Computed values

Mo(110)/m-HfO2(010)/Mo(110) stack with 5.6 extra O atoms per nm², Hf atom (bonded to 5 O at 1.99 to 2.41 Å and 1 Mo at 3.44 Å; 2.0 Å from the defect's centre; 2.6 Å into the monoclinic HfO2(010) from the electrode's outer plane) at an O vacancy (1.7 Å into the monoclinic HfO2(010) from the electrode's outer plane) in a stack / r²SCAN ΔSCF (remark: atoms' shifts narrowly missed their lab check; one small model of the interface; a final state screened by an electron from the metal, up to 1 eV under the poorly screened one; the oxide's binding energies are probably too high) / shift in Hf 4f core-electron binding energy (CEBE) on going from HfF4 gas (vacuum-level zero) to the solid (Fermi-level zero): -9.21 eV
monoclinic HfO2(010) between Pt(111) electrodes, Hf atom (bonded to 7 O at 2.03 to 2.57 Å; bonded to the added O; 2.9 Å into the monoclinic HfO2(010) from the electrode's outer plane) at interstitial O (1.9 Å into the monoclinic HfO2(010) from the electrode's outer plane) in a stack / PBEsol ΔSCF on r²SCAN geometries (remark: atoms' shifts narrowly missed their lab check; one small model of the interface; the oxide's binding energies are probably too high) / shift in Hf 4f core-electron binding energy (CEBE) on going from HfF4 gas (vacuum-level zero) to the solid (Fermi-level zero): -9.33 eV